freestanding ZrO2 membrane with (101) faces and 6 cation layers, derived from the tetragonal P42/nmc polymorph, indexing cell: 3.6 × 3.6 × 5.2 Å, surfaces: bare, defects per 45 Å² cell: 1 Sr_Zr and 1 V_O, dopant position: outermost cation layer by LDA on r2SCAN+rVV10 geometries (remark: the same calculation in r2SCAN+rVV10 missed its lab check; the doped film is only metastable with the dopants in the middle) => segregation energy from the film's middle (negative if favorable) -1.993 eV per Sr
free-standing (001) slab of polar orthorhombic (Pca21) Hf0.5Zr0.5O2 with 6 cation layers, polar axis c, Hf and Zr in alternate planes, 1×2 cell, with 2 × (OH⁻ added on the positive face and H⁺ added on the negative face), doped with 1 Sr for Hf and 1 O vacancy per 53 Å² cell, dopants in the outermost cation layer at the polarization's negative face by LDA on r2SCAN+rVV10 geometries (remark: the same calculation in r2SCAN+rVV10 missed its lab check; the doped film is only metastable with the dopants in the middle) => segregation energy from the film's middle (negative if favorable) -1.600 eV per Sr